Calculations on magnesium grain boundary diffusion in fcc rhodium at the Σ9 (221)[1-10] symmetric tilt GB with RPBE (remark: the same calculation in r2SCAN missed its lab check) yield an energy of the substitutional Mg above the most stable state of Mg there of 0.00 eV, an energy of the pair of substitutional Mg and a vacancy on Rh sites above the most stable state of Mg there of 0.43 eV and an energy of the Mg interstitial or interstitialcy above the most stable state of Mg there of 1.79 eV.
With RPBE+D4, we obtain for Mg diffusion along the coincidence interface of Cu(111) with two sheets of graphene (lattice-matched at 12:13 surface cells with a 16.1° twist, mismatch strain of -1.5% and -1.5% taken up by graphene) (remark: the same calculation in r2SCAN missed its lab check; an idealized interface; its electronic state is unsure; its dispersion energy is unsure) an energy of the substitutional Mg above the most stable state of Mg there of 0.00 eV, an energy of the pair of substitutional Mg and a vacancy on Cu sites above the most stable state of Mg there of 1.01 eV and an energy of the Mg interstitial or interstitialcy above the most stable state of Mg there of 1.41 eV.
With RPBE, we obtain for Mg migration along the N-terminated Cu(111)/TiN(111) coincidence interface (near-coincidence 4:3 cell, rotated through 30°, TiN layer under -2.4% and -2.4% in-plane strain) (remark: the same calculation in r2SCAN missed its lab check; an idealized interface) an energy of the substitutional Mg above the most stable state of Mg there of 0.10 eV and an energy of the pair of substitutional Mg and a vacancy on Cu sites above the most stable state of Mg there of 0.00 eV.